DFT results

Formula	Space group	Case	Functional	Remark	Calculated band-gap energy [eV]	measured
CuP2SbSe6	P-31c	+1.6% biaxial strain in the (11-20) plane	PBE0	doubtful: the step to a band edge, which was taken from another method's bands, may not hold here	2.14	-
thallium gallium ditelluride	-	2D slab, uniaxially strained in-plane by +1.5%, normal to a shortest lattice vector	HSE06@PBE	-	1.22	-
La5Ge3	P63/mcm	-	PBEsol	-	0.00	band gap = 0 eV (metallic, no gap)
LiPd2Si	Fm-3m	-	PBEsol	-	0.00	-
Sr$_6$GaN$_5$	P6$_3$/mcm	-	PBE	-	0.26	-
hexagonal germanium oxide	-	-	HSE06	-	5.11	band gap = 6.6 eV (hexagonal, quartz type)
anosovite-type tritantalum pentanitride	-	(001) biaxial strain, ε = -3.6%	HSE06@PBE	-	2.19	-
galena (lead sulphide)	-	-	HSE06@PBE	-	0.62	band gap = 0.42 eV (NaCl type, 300 K, direct)